DFT results

Q: What does r2SCAN meta-GGA give for VRhIr2 (space group Ama2)?
A: The maximum ρλ over the transport axes is 13.4 ×10⁻¹⁶ Ω m².

Q: What does r2SCAN meta-GGA give for Sn₂Ti₅C₃ (space group R-3m)?
A: The density of states at the Fermi energy including spin-orbit interaction is 0.33 per eV per atom.